DFT results

| Compound | Symmetry | System | lab value | Functional | Remark | Result |
|---|---|---|---|---|---|---|
| monoclinic mercury nitride HgN3 | P21/c, monoclinic | pressure: 1 GPa | - | rev-vdW-DF2 | - | hole effective mass mh* harmonically averaged over directions 0.685 m₀ |
| CaAsO3 | R-3 | - | - | HLE17 | doubtful | hole effective mass mh* harmonically averaged over directions 1.250 m₀ |
| trigonal magnesium cadmium zinc telluride MgCd2Zn3Te6 | P3m1, trigonal | - | - | r²SCAN+D3(BJ) | - | hole effective mass mh* harmonically averaged over directions 0.312 m₀ |
| Pb2AlNbO6 | Fm-3m | - | - | MS2 | - | hole effective mass mh* harmonically averaged over directions 0.423 m₀ |
| Mg2Cd3S3Se2 | Imm2 | -1% uniaxial strain along [001] | - | PBEsol | - | hole effective mass mh* harmonically averaged over directions 0.434 m₀; ΔE vs. the undeformed cell 0.213 meV per atom; uniaxial normal stress (compression negative) -0.227 GPa |
| trigonal InAl3B2N6 | P3m1, trigonal | pressure: 10 GPa | - | optB88-vdW | - | hole effective mass mh* harmonically averaged over directions 0.987 m₀ |
| monoclinic C2N4O4Se3 | C2/c, monoclinic | - | - | rVV10 | doubtful | hole effective mass mh* harmonically averaged over directions 2.262 m₀ |
| monoclinic CdSbO2F | P21/m, monoclinic | uniaxial strain ∥ [010]: -1% | - | rev-vdW-DF2 | - | hole effective mass mh* harmonically averaged over directions 0.896 m₀; ΔE vs. the undeformed cell 0.452 meV per atom; uniaxial normal stress (compression negative) -0.927 GPa |
| monoclinic SrZrSbPO8 | Cm, monoclinic | - | - | HSE06 | doubtful | hole effective mass mh* harmonically averaged over directions 4.297 m₀ |
| C9H9ClO3 | P21 | at 1.5 GPa | - | rVV10 | doubtful: two programs disagree under rVV10 | hole effective mass mh* harmonically averaged over directions 2.140 m₀ |
| cubic Ag2HfTeO6 | Fm-3m, cubic | - | - | r2SCAN | - | hole effective mass mh* harmonically averaged over directions 1.953 m₀ |
| Li3N | P6/mmm | +2.4% biaxial strain in the (0001) plane, other dimensions held | - | LDA | - | hole effective mass mh* harmonically averaged over directions 1.331 m₀ |
| orthorhombic TeO2 | Ima2, orthorhombic | - | - | r2SCAN | - | hole effective mass mh* harmonically averaged over directions 1.644 m₀ |
| Ca4ZnS5 | R-3m | on the lattice of Ca4ZnSe5 | - | PBEsol | - | hole effective mass mh* harmonically averaged over directions 0.553 m₀ |
| monoclinic potassium gallium phosphide K3GaP2 | C2/c, monoclinic | - | - | r2SCAN | doubtful | hole effective mass mh* harmonically averaged over directions 2.136 m₀ |
| rhombohedral tin cadmium sulfide Sn3Cd2S5 | R3m, rhombohedral | - | - | r²SCAN+rVV10 | - | hole effective mass mh* harmonically averaged over directions 0.665 m₀ |
| trigonal strontium magnesium lithium arsenide Sr3Mg2Li2As4 | P-3m1, trigonal | - | - | PBEsol | - | hole effective mass mh* harmonically averaged over directions 0.289 m₀ |
| monoclinic In2SnGeO7 | Cm, monoclinic | - | - | PBEsol | - | hole effective mass mh* harmonically averaged over directions 2.080 m₀ |
| tetragonal intermetallic Ti2RuNiBi2 | I-42d, tetragonal | at the lattice parameters of Ti2RuNiSb2 | - | PBEsol | - | hole effective mass mh* harmonically averaged over directions 0.735 m₀ |
| perovskite SrBiO3 | - | +1.5% isotropic strain within the (010) plane | - | r2SCAN | doubtful | hole effective mass mh* harmonically averaged over directions 0.941 m₀ |
| tetragonal silver gallium aluminum selenide AgGa4AlSe8 | P-42m, tetragonal | at the lattice parameters of AgIn4AlSe8 | - | r2SCAN | doubtful | hole effective mass mh* harmonically averaged over directions 1.368 m₀ |
| monoclinic lithium lutetium ruthenium oxide LiLu2RuO6 | C2/m, monoclinic | - | - | r2SCAN | - | hole effective mass mh* harmonically averaged over directions 1.839 m₀; maximum spin magnetic moment on a single atom 2.068 μ_B |
| trigonal scandium indium nitride ScInN2 | P3m1, trigonal | - | - | r2SCAN | - | hole effective mass mh* harmonically averaged over directions 0.572 m₀ |
| monoclinic Cu2CdSiSe3Te | Cm, monoclinic | - | - | LMBJ | - | hole effective mass mh* harmonically averaged over directions 0.508 m₀ |
| triclinic C18H18Br2N2O2 | P-1, triclinic | pressure: 2 GPa | - | LDA | - | hole effective mass mh* harmonically averaged over directions 1.692 m₀ |
| 15R-ZnS | - | +4.5% isotropic strain within the (0001) plane | unstrained ZnS (wurtzite, P63mc): hole mass = 0.6 m_e | LDA | - | hole effective mass mh* harmonically averaged over directions 0.391 m₀; ΔE vs. the undeformed cell 36.27 meV per atom; half-trace of the in-plane stress tensor (compression negative) 6.397 GPa |
| tetragonal In2B3N5 | I-4m2, tetragonal | - | - | HSE06 | doubtful | hole effective mass mh* harmonically averaged over directions 0.616 m₀ |
| rhombohedral RbScSSe | R3m, rhombohedral | - | - | SCAN+rVV10 | - | hole effective mass mh* harmonically averaged over directions 0.471 m₀ |
| rhombohedral barium molybdenum tungsten oxide Ba6MoWO12 | R-3, rhombohedral | +1% isotropic strain within the (10-10) plane | - | PBEsol | doubtful | hole effective mass mh* harmonically averaged over directions 3.950 m₀ |
| CuHgScTe3 | Cm | - | - | TASK | doubtful | hole effective mass mh* harmonically averaged over directions 0.487 m₀ |
| monoclinic XeC2O4F2 | C2/m, monoclinic | pressure: 3 GPa | - | SCAN+rVV10 | doubtful | hole effective mass mh* harmonically averaged over directions 3.076 m₀ |
| monoclinic Cd6S2Se3Te | Pm, monoclinic | - | - | PBEsol | - | hole effective mass mh* harmonically averaged over directions 0.164 m₀ |